Calculated properties

Compound	Space group	Case	Theory	Remark	Result
La4YSe5	I4/mmm	-	GGA-PBEsol	-	density of states within about 0.2 eV of the Fermi energy 0.606 states/eV per atom; arithmetic mean of the Voigt and Reuss shear moduli 35.45 GPa; E$_{Hill}$ 92.48 GPa; elastic stiffness c11 125.8 GPa; elastic stiffness c12 91.82 GPa; elastic stiffness c13 18.96 GPa
InAgZr$_{2}$	P4/mmm	(110) surface, film 8.8 angstroms in thickness	HISS	doubtful	density of states within about 0.2 eV of the Fermi energy 0.920 states/eV per atom
SnLiAs	R-3m	-	N12	-	bulk modulus K 39 GPa
Nb$_{2}$TiSi$_{2}$	P4/mbm	(100) surface, film 10.0 angstroms in thickness	r²SCAN	-	density of states within about 0.2 eV of the Fermi energy 0.735 states/eV per atom
AuPd$_{8}$Fe$_{2}$	C2/m	(110) surface, film 11.2 angstroms in thickness	GGA-PBEsol	-	density of states within about 0.2 eV of the Fermi energy 0.812 states/eV per atom; degree of spin polarisation around E$_{F}$ -48.25 %; largest atomic spin magnetic moment 3.338 Bohr magnetons
KNbO3	Amm2	Ge substituting for Nb, 1 in 8	GGA-PBEsol	-	ΔE$_{sub}$ 6.23 eV
MoTiS$_{4}$	P-6m2	niobium-on-titanium substitution (NbTi), with 11.1% niobium	r²SCAN+D3(BJ)	-	a-axis lattice constant 3.244 Å; cell length c 12.15 Å; doped-site bond distance d$_{avg}$, averaged over the 6 nearest neighbours 2.432 Å; ΔV/V (per-atom volumes) 0.115 %
NaLiWO4	R3	-	r²SCAN	-	highest Γ-point phonon frequency of the simulation cell 964.0 cm^-1; alloy formation enthalpy from the R-3 parent compounds Li$_{2}$WO$_{4}$ and Na$_{2}$WO$_{4}$ 1.159 meV/atom
Pb$_{2}$BaC$_{2}$O$_{6}$F$_{2}$	R-3m	2D sheet, number of layers: 1	r²SCAN+rVV10	-	E$_{vac}$ − E$_{CBM}$ 1.04 eV
W$_{3}$Nb$_{4}$	Cm	(010) surface, film 6.4 angstroms in thickness	GGA-PBEsol	-	surface energy per unit area 3.47 J/m^2
ordered Sc$_{0.5}$In$_{0.5}$N	Pmma	arsenic-on-nitrogen substitution (AsN) (next to 5 In and 1 Sc), 1 out of 16	HSE	-	calculated maximum gap around the Fermi energy 1.126 eV; calculated energy separation between the highest filled and lowest empty states 1.126 eV
Zr$_{6}$ON	P312	-	vdW-DF3-opt1	-	density of states within about 0.4 eV of the Fermi energy 0.733 states/eV per atom; alloy formation enthalpy from the P-31c parent compounds Zr$_{3}$O and Zr$_{3}$N -1.669 meV/atom
RhPt3	I4/mmm	(100) surface, 5.8 Å film	r²SCAN+SOC	doubtful	density of states within about 0.2 eV of the Fermi energy 1.617 states/eV per atom
HfTe$_{2}$Cl$_{2}$	C2/m	(110) surface, film 10.7 angstroms in thickness	HSE	doubtful: it includes the strain energy of another functional's geometry	surface energy per unit area 0.01 J/m^2
Al$_{2}$ScLa	P4/mmm	-	GGA-PBEsol	-	density of states within about 0.4 eV of the Fermi energy 0.610 states/eV per atom; arithmetic mean of the Voigt and Reuss shear moduli 38.18 GPa; E$_{Hill}$ 95.78 GPa; elastic stiffness c11 80.00 GPa; elastic stiffness c12 56.41 GPa; elastic stiffness c13 51.92 GPa
Co$_{2}$Ru$_{5}$	R-3m	-	r²SCAN	-	magnetic moment 0.59 μ_B/atom